Computed values

[hybrid DFT (HSE06)] V3PdCu (I4mm, tetragonal), neutral point defect Vac_Cu, 25-atom cell, from the pure elements (remark: doubtful: it includes the strain energy of another functional's geometry): defect formation energy = 1.3 eV
[TM] Ti2PdN (P6_3/mmc, hexagonal), neutral point defect Pd_i, 32-atom cell, from the pure elements (remark: doubtful: it includes the strain energy of another functional's geometry): defect formation energy = 4.7 eV
[DFT-PBEsol] La8As3PSe4 (R-3m, rhombohedral), neutral point defect H_i, 32-atom cell, from the pure elements: defect formation energy = 0.0 eV
[DFT (r2SCAN)] Nb2IrRh (P4/mmm, tetragonal), neutral point defect H_i, 32-atom cell, from the pure elements: defect formation energy = 0.0 eV
[r2SCAN+SOC] Ti4AuGaC2 (P-6m2, hexagonal), neutral point defect V_C, 32-atom cell, from the pure elements (remark: doubtful: it includes the strain energy of another functional's geometry): defect formation energy = 3.1 eV
[SevenNet-0 (machine-learned potential)] LiInRh4O8 (F-43m, cubic), neutral point defect V_O (next to 1 In and 3 Rh), 28-atom cell, from the pure elements: defect formation energy = 2.9 eV
[PET-OMAD-S (machine-learned potential)] Sc4AgGa2Al (R-3m), neutral Ag vacancy, 32-atom cell, from the pure elements: defect formation energy = 1.0 eV
[DFT-PBEsol] ordered In0.6Al0.4Sb (Cm, monoclinic), neutral point defect V_Sb (site 2 of 5), 30-atom cell, from the pure elements (remark: doubtful): defect formation energy = 2.0 eV